## hexagonal WCrP2I2 (P-6m2, No. 187)
r2SCAN+rVV10 results
remark: doubtful: it includes the strain energy of another functional's geometry
E_f: 0.35 eV per atom

## TlAlTi2S6 (Pmm2)
PET-OMat-S (machine-learned potential) results
remark: doubtful: it relaxed to a cell whose proportions differ from the given one's by over 8%
E_f: -0.89 eV per atom

## rhombohedral ZnGeAs2 (zinc germanium arsenide) (R3m, No. 160)
DFT (PBE) results
E_f: -0.10 eV per atom
experimental value: ZnGeAs2 (I-42d): formation enthalpy -73.2 kJ/mol

## tetragonal Ba2SrNi2O6 (I4/mmm, No. 139)
PBE+U results
E_f: -2.14 eV per atom

## orthorhombic WMo3N4 (Cmce, No. 64)
DFT (PBEsol) results
remark: doubtful: it includes the strain energy of another functional's geometry
E_f: -0.58 eV per atom

## trigonal CdSiAsCl (P3m1, No. 156)
PET-OMAD-S (machine-learned potential) results
remark: doubtful: it includes the strain energy of another functional's geometry
E_f: 0.01 eV per atom

## rhombohedral Bi3SbS6 (R3m, No. 160)
DFT (r2SCAN) results
remark: doubtful: it includes the strain energy of another functional's geometry
E_f: -0.36 eV per atom

## monoclinic Cd2Ge2P3Cl3 (C2/m, No. 12)
r2SCAN+D3(BJ) results
remark: doubtful: it includes the strain energy of another functional's geometry
E_f: -0.34 eV per atom

## rhombohedral Ca3Mn2O6 (R-3c, No. 167)
PBE+U results
E_f: -2.75 eV per atom

## monoclinic SbGa2PAs2 (Cm, No. 8)
DFT (PBEsol) results
E_f: -0.03 eV per atom

## Ag4TiS4 (I-42m)
optB88-vdW results
remark: doubtful: it includes the strain energy of another functional's geometry
E_f: -0.56 eV per atom

## hexagonal Ag2CuSn (P-6m2, No. 187)
PET-MAD-S 1.6 (machine-learned potential) results
E_f: 0.20 eV per atom

## orthorhombic ZrGeTe4 (Cmc21, No. 36)
DFT (r2SCAN) results
E_f: -0.60 eV per atom

## hexagonal NaBa3N (P63/mmc, No. 194)
DFT (r2SCAN) results
E_f: -0.41 eV per atom

## Ag2NiSn (Pmm2)
DFT (PBEsol) results
E_f: 0.02 eV per atom

## CaZrTa2O8 (C2)
DFT (PBEsol) results
E_f: -3.16 eV per atom

## Li4Mg2PbSn (R-3m)
SevenNet-l3i5 (machine-learned potential) results
E_f: -0.29 eV per atom

## rutile hafnium oxide (P42/mnm, No. 136)
rVV10 results
remark: doubtful: it includes the strain energy of another functional's geometry
E_f: -3.74 eV per atom
experimental value: HfO2 (phase not stated): formation enthalpy -271 kcal/mol (298 K)

## monoclinic AuCuPb4Sn4 (C2, No. 5)
DFT (PBE) results
E_f: 0.00 eV per atom

## Pb5C4Ge (R3m)
vdW-DF-C09 results
remark: doubtful: it includes the strain energy of another functional's geometry
E_f: 1.34 eV per atom

## TaWSe4 (P-6m2)
rev-vdW-DF2 results
E_f: -0.67 eV per atom

## tetragonal K2ZrMoO6 (P4/mmm, No. 123)
DFT (r2SCAN) results
E_f: -2.60 eV per atom

## orthorhombic Cd2Bi (Fmmm, No. 69)
DFT (PBE) results
E_f: 0.08 eV per atom

## monoclinic ScInN2 (Cm, No. 8)
DFT (PBEsol) results
remark: doubtful: it includes the strain energy of another functional's geometry
E_f: -0.94 eV per atom

## rhombohedral SnGe2Si5 (R3m, No. 160)
LAK results
remark: doubtful: it includes the strain energy of another functional's geometry
E_f: 0.11 eV per atom

## CrMoN2 (P-3m1)
DFT (r2SCAN) results
remark: doubtful: it includes the strain energy of another functional's geometry
E_f: -0.48 eV per atom

## trigonal Mo2SSeTe2 (P3m1, No. 156)
rev-vdW-DF2 results
E_f: -0.51 eV per atom

## Ti2SSe3, atomically thin sheet
DFT (PBEsol) results
remark: doubtful: it includes the strain energy of another functional's geometry
E_f: -1.21 eV per atom

## MnAl2B6 (R-3m)
DFT (PBEsol) results
E_f: -0.13 eV per atom

## orthorhombic Al4P3Sb (Amm2, No. 38)
DFT (PBE) results
E_f: -0.45 eV per atom

## rhombohedral V2CSi (R-3m, No. 166)
revPBE results
E_f: -0.45 eV per atom

## orthorhombic CdMgSSe (Pmm2, No. 25)
DFT (LDA) results
remark: doubtful: it includes the strain energy of another functional's geometry
E_f: -0.98 eV per atom